Computed values

Compound; Case; Functional; Result
TS1 for Si–N bond cleavage in Si(NH₂)₃-N(CH₃)SiH₃ (SiCN cluster model) by aqueous OH⁻; "3 further explicit waters, etchant at 1 mol/L, associative path; at this point: Si-O forms"; ωB97M-V/SMD//B3LYP-D4; "Wiberg bond index of the Si–N bond to the leaving group 0.68; intrinsic atomic orbital partial charge on the central silicon atom 1.70 e; charge of the departing N atom in the intrinsic atomic orbital basis -1.01 e; Wiberg bond index of the forming Si–O bond 0.17"
the intermediate in the aqueous cleavage of the Si-N bond of SiH(OH)2-NHSiH3 (a cluster model of silicon nitride) by HF; "3 further explicit waters, etchant at 1 mol/L, associative path; at this point: adduct"; ωB97M-V/SMD//B3LYP-D4; "Wiberg bond index of the Si–N bond to the leaving group 0.37; intrinsic atomic orbital partial charge on the central silicon atom 1.66 e; charge of the departing N atom in the intrinsic atomic orbital basis -0.95 e; Wiberg bond order of the new Si–F bond 0.51"
the fourth transition state in the aqueous cleavage of the Si-N bond of Si(NH2)3-NHSiF3 (a cluster model of silicon nitride) by acid hydrolysis with H3O⁺; "3 further explicit waters, etchant at 1 mol/L, associative path; at this point: 3 H transfers"; ωB97M-V/SMD//B3LYP-D4; "Wiberg bond index of the Si–N bond to the leaving group 0.60; intrinsic atomic orbital partial charge on the central silicon atom 1.73 e; charge of the departing N atom in the intrinsic atomic orbital basis -1.21 e"
second reaction intermediate for Si–N bond cleavage by H₃PO₄ in the silicon nitride cluster model Si(NHSiH₃)₂F-NHSiH₃ in aqueous solution; "3 further explicit waters, etchant at 1 mol/L, associative path; at this point: adduct"; ωB97M-V/SMD//B3LYP-D4; "Wiberg bond index of the Si–N bond to the leaving group 0.79; intrinsic atomic orbital partial charge on the central silicon atom 1.79 e; charge of the departing N atom in the intrinsic atomic orbital basis -1.17 e; Wiberg bond order of the new Si–O bond 0.59"
the second transition state in the aqueous cleavage of the Si-N bond of Si(OH)2-NH in the ring Si(OH)2NH(SiH2NH)3 (a cluster model of silicon nitride) by acid hydrolysis with H3O⁺; "3 further explicit waters, etchant at 1 mol/L, associative path; at this point: H transfer"; ωB97M-V/SMD//B3LYP-D4; "Wiberg bond index of the Si–N bond to the leaving group 0.42; intrinsic atomic orbital partial charge on the central silicon atom 1.81 e; charge of the departing N atom in the intrinsic atomic orbital basis -0.94 e"
third transition state in the aqueous cleavage of the Si-N bond of Si(NH2)3-N(CH3)2 (a cluster model of SiCN) by acid hydrolysis with H3O⁺; "3 further explicit waters, etchant at 1 mol/L, associative path; at this point: Si-N breaks and H transfer"; ωB97M-V/SMD//B3LYP-D4; "Wiberg bond index of the Si–N bond to the leaving group 0.07; intrinsic atomic orbital partial charge on the central silicon atom 1.82 e; charge of the departing N atom in the intrinsic atomic orbital basis -0.52 e"
the third transition state in the aqueous cleavage of the Si-N bond of Si(OH)3-NH2 (a cluster model of silicon nitride) by NH2O⁻; "3 further explicit waters, etchant at 1 mol/L, associative path; at this point: H transfer"; ωB97M-V/SMD//B3LYP-D4; "Wiberg bond index of the Si–N bond to the leaving group 0.37; intrinsic atomic orbital partial charge on the central silicon atom 1.83 e; charge of the departing N atom in the intrinsic atomic orbital basis -0.77 e"
the first transition state in the aqueous cleavage of the Si-N bond of Si(OH)3-NH2 (a cluster model of silicon nitride) by water (helped by ethylenediamine); "3 further explicit waters, etchant at 1 mol/L, associative path; at this point: Si-O forms and H transfer"; ωB97M-V/SMD//B3LYP-D4; "Wiberg bond index of the Si–N bond to the leaving group 0.45; intrinsic atomic orbital partial charge on the central silicon atom 1.83 e; charge of the departing N atom in the intrinsic atomic orbital basis -0.77 e; Wiberg bond index of the forming Si–O bond 0.23"
the first intermediate in the aqueous cleavage of the Si-N bond of SiF3-N(SiH3)2 (a cluster model of silicon nitride) by NH2OH (by its O); "3 further explicit waters, etchant at 1 mol/L, associative path; at this point: adduct"; ωB97M-V/SMD//B3LYP-D4; "Wiberg bond index of the Si–N bond to the leaving group 0.73; intrinsic atomic orbital partial charge on the central silicon atom 1.95 e; charge of the departing N atom in the intrinsic atomic orbital basis -1.33 e; Wiberg bond order of the new Si–O bond 0.66"
fifth transition state in the aqueous cleavage of the Si-N bond of Si(NH2)2F-N(SiH3)2 (a cluster model of silicon nitride) by H3PO4; "3 further explicit waters, etchant at 1 mol/L, associative path; at this point: 2 H transfers"; ωB97M-V/SMD//B3LYP-D4; "Wiberg bond index of the Si–N bond to the leaving group 0.55; intrinsic atomic orbital partial charge on the central silicon atom 1.78 e; charge of the departing N atom in the intrinsic atomic orbital basis -1.24 e"
aqueous Si(NH2)3-NHSiH3; before any attack on the bond shown by the dash; ωB97M-V/SMD//B3LYP-D4; "Wiberg bond index of the Si–N bond to the leaving group 0.74; intrinsic atomic orbital partial charge on the central silicon atom 1.74 e; charge of the departing N atom in the intrinsic atomic orbital basis -1.20 e; energy of the highest occupied molecular orbital -9.282 eV; LUMO energy (may be a diffuse state) 0.824 eV"
the first intermediate in the aqueous cleavage of the Si-N bond of Si(NH2)3-NH2 (a cluster model of silicon nitride) by H3PO4; "3 further explicit waters, etchant at 1 mol/L, associative path; at this point: adduct"; ωB97M-V/SMD//B3LYP-D4; "Wiberg bond index of the Si–N bond to the leaving group 0.85; intrinsic atomic orbital partial charge on the central silicon atom 1.74 e; charge of the departing N atom in the intrinsic atomic orbital basis -1.04 e; Wiberg bond order of the new Si–O bond 0.62"